DFT results

An O atom (neighbours Zn at 1.91 Å (which has 4 O), Zn at 1.92 Å (4 O), Zn at 1.97 Å (4 O), Zn at 2.08 Å (4 O)) in InGaZnO4 quenched into the amorphous state at 270 K ps⁻¹ (non-defective cell, melt-quench realization 2, spectrum broadened by 1 eV, photon energies calibrated using the experimental ZnO peak) was studied in LAK with a full core hole on r2SCAN geometries (remark: such values missed their lab check; a learned potential made the glass), where its E_onset (O K-edge, σ = 0.25 Mb) equals 532.16 eV, its center of mass of the O K-edge XAS spectrum between 528 and 548 eV equals 538.45 eV, its O K-edge XAS peak position (1st of 3 peaks) equals 534.6 eV, its photon energy of O K-edge absorption peak 2 of 3 equals 538.0 eV and its hν at O K-edge XAS peak 3 of 3 equals 545.6 eV.

Within r2SCAN+rVV10, a Cl atom (in ClHHfO; bonded to Hf; accepting an H bond from O) of the adsorbed product of the step (O)2HfCl2* + H2O → (O)2HfCl(OH)* + HCl (earlier: HfCl4 binds at O-H and loses Cl as HCl, then the grafted group loses Cl as HCl to another O-H) on amorphous SiO2 surface with OH at an areal density of 4.1 nm⁻² (θ = 0.69 nm⁻²) (remark: one small patch, and a learned potential made the glass; the surface is metastable, as it has a lower form; the product may have lower forms) is found to have a chlorine–hafnium bond length of 2.47 angstrom, a H-bond distance as acceptor, measured to the H on the donor O of 2.12 angstrom and a height h above the top non-H atom of the adsorbate-free slab of 1.3 angstrom.

The initial uptake of tricarbonyl(trimethylenemethane)ruthenium after the inhibitor butylamine (100 Pa; a layer with a one-molecule gap in each cell wherever it stays) on bare TiN(100) surface versus an amorphous SiO2 surface with 4.1 OH per nm² (precursor supplied at 10 Pa) was studied in transition-state theory on rev-vdW-DF2//r2SCAN+rVV10 (no better than guessing on published processes) (remark: this method missed its lab check on sticking probabilities; first steps on ideal surfaces, not a film's selectivity; one patch of a glass that a learned potential made; the limits are for a further step that takes 1 s or no time; the reference surface relaxed to a lower form; the slab has a lower form; this approach missed its lab check on selectivity; uptake on TiN(100) is rough), where its lower bound on log₁₀(r_TiN(100)/r_SiO2) at 250 °C equals -17.9, its lower bound on log₁₀(r_TiN(100)/r_SiO2) at 350 °C equals -15.2, its upper estimate of the log10 relative uptake rate, TiN (100) versus SiO2, at 250 °C equals -15.5 and its upper estimate of the log10 relative uptake rate, TiN (100) versus SiO2, at 350 °C equals -11.1.

Within HSE06-D3//r2SCAN+rVV10, XeF2 on Si(100)(2×1) with a single OH and a single H on each dimer, the OH groups aligned on one side of the row (coverage 0.85 per nm², reacted: split into Xe (unbound) and 2 × F (on Si), 2 Xe-F bonds opened) (remark: not checked against measurements; other products may be lower) is found to have a reactive adsorption energy from the gas (negative if exothermic) of -7.19 eV.

An inhibitor layer of acetylacetone (enol) (bound by Hacac + NH2* → C5H7O2* + NH3) on amorphous Si3N4 film surface with NH2 and NH site densities of 4.3 and 4.3 nm⁻², respectively (simulation cell cross-section 1.16 nm²) was studied in HSE06-D3(BJ)//r2SCAN+rVV10 (remark: r2SCAN+rVV10 missed its lab check on layers' densities and losses; one patch of a glass that a learned potential made; the slab has a lower form; this layer may not form), where its stepwise reaction energy per added molecule for a coverage increase from 0 to 0.9 molecules/nm² equals -0.50 eV, its stepwise reaction energy per added molecule for a coverage increase from 0.9 to 1.7 molecules/nm² equals -0.34 eV, its stepwise reaction energy per added molecule for a coverage increase from 1.7 to 2.6 molecules/nm² equals -0.48 eV, its stepwise reaction energy per added molecule for a coverage increase from 2.6 to 3.4 molecules/nm² equals 0.11 eV and its stepwise reaction energy per added molecule for a coverage increase from 3.4 to 4.3 molecules/nm² equals 2.02 eV.

BHCl2 on Mo(321) was studied in rev-vdW-DF2 (remark: this method missed its lab check; some starts fell apart, so it may be short-lived), where its adsorption energy (negative values indicate binding) equals -2.51 eV and its formation energy relative to HCl(g), BH3(g) and H2(g) equals -4.29 eV.

Within HSE06-D3(BJ)//r2SCAN+rVV10, (cyclopentadienyl)tris(dimethylamido)hafnium adsorbed on a full inhibitor layer of pyrrole (bound by pyrrole + OH* → C4H4N* + H2O; 3.3 per nm²), less one molecule per cell, on a-HfO2 slab with 6.7 surface OH per nm² (simulation cell cross-section 1.19 nm²) (remark: not checked against measurements; one patch of a glass that a learned potential made) is found to have an adsorption energy for molecular (undissociated) adsorption, negative if favourable of -1.60 eV.

An O atom (neighbours Ga at 1.90 Å (which has 4 O), Zn at 1.90 Å (4 O), In at 2.10 Å (6 O), In at 2.47 Å (6 O)) in a-In–Ga–Zn–O with cation ratio In:Ga:Zn = 1:2:1 (undefected host, quenched structure no. 3) was studied in LAK ΔSCF on r2SCAN geometries (remark: not checked against measurements; a learned potential made the glass), where its EB(O 1s) − ⟨EB(O 1s, defect-free film)⟩ equals -0.13 eV.